First-principles data

Q: What does r2SCAN give for Ti on Ni sites at the coincidence-matched bcc Ta(110)/NiAl(110) interface (one solute atom per 0.70 nm², matched at 2:3 surface cells, rotated by 0°, Ta strained by 0.1% and 0.1%) (remark: not checked against measurements; an idealized interface, with no sites tried inside the Ta; the conductor would break within itself first)?
A: The bulk-to-free-surface segregation energy of a substitutional solute, bulk NiAl to NiAl fracture surface (negative ⇒ segregation favoured) is -0.95 eV.